{"compound": "PdGeO4", "space_group": "#65", "method": "r²SCAN", "ΔEf [eV per atom]": -1.1}
{"compound": "HfGeS3", "space_group": "R3c", "method": "r²SCAN+rVV10", "ΔEf [eV per atom]": -1.1}
{"compound": "LiSi3As3", "space_group": "Pbam", "method": "r²SCAN+rVV10", "ΔEf [eV per atom]": -0.2}
{"compound": "BaNb7O9", "space_group": "#123", "method": "r²SCAN", "ΔEf [eV per atom]": -2.5}
{"compound": "Nb2MoO8", "space_group": "#35", "method": "r²SCAN+rVV10", "ΔEf [eV per atom]": -2.6}
{"compound": "Bi7ScMo6O30", "space_group": "R-3", "method": "r²SCAN+U", "ΔEf [eV per atom]": -1.8}
{"compound": "Li3TaMo2Os2Ir4", "space_group": "Immm", "method": "r²SCAN+rVV10", "ΔEf [eV per atom]": -0.2}
{"compound": "Hg2Cd2GeS6", "space_group": "Cc", "method": "r²SCAN+rVV10", "ΔEf [eV per atom]": -0.5}
{"compound": "BeHfN2", "space_group": "#156", "method": "r²SCAN", "ΔEf [eV per atom]": -1.4}
{"compound": "Ba3Ru4O12", "space_group": "#229", "method": "r²SCAN", "ΔEf [eV per atom]": -1.8}
{"compound": "TiVTc2", "space_group": "#123", "method": "r²SCAN", "ΔEf [eV per atom]": -0.5}
{"compound": "Na6Zn5Mo11N22", "space_group": "#156", "method": "r²SCAN+rVV10", "ΔEf [eV per atom]": -0.5}
{"compound": "Pb3Bi4O9", "space_group": "R3", "method": "HSE06", "ΔEf [eV per atom]": -1.0}
{"compound": "PdAs2", "space_group": "C2/c", "method": "HSEsol", "ΔEf [eV per atom]": -0.4}
{"compound": "KBaPbTaO6", "space_group": "#216", "method": "HSE06", "ΔEf [eV per atom]": -2.2}
{"compound": "Mg3As2", "space_group": "#206", "method": "r²SCAN+rVV10", "ΔEf [eV per atom]": -0.8, "experimental value": "formation enthalpy = -421 kJ/mol (cubic)"}
{"compound": "K3NaGa4O8", "space_group": "#14", "method": "r²SCAN", "ΔEf [eV per atom]": -2.0}
{"compound": "Sc7O2N5", "space_group": "#71", "method": "r²SCAN", "ΔEf [eV per atom]": -2.5}
{"compound": "TiP2O7", "space_group": "#32", "method": "r²SCAN+rVV10", "ΔEf [eV per atom]": -2.6}
{"compound": "Sn5PoTe4", "space_group": "#87", "method": "r²SCAN+rVV10", "ΔEf [eV per atom]": -0.3}
{"compound": "HfSbTe", "space_group": "#129", "method": "r²SCAN", "ΔEf [eV per atom]": -0.5}
{"compound": "Bi7Te10I", "space_group": "#156", "method": "r²SCAN+rVV10", "ΔEf [eV per atom]": -0.3}
{"compound": "NbV3O4(PO4)4", "space_group": "#6", "method": "r²SCAN+U", "ΔEf [eV per atom]": -2.5}
{"compound": "Ta2Nb6O", "space_group": "#139", "method": "r²SCAN", "ΔEf [eV per atom]": -0.5}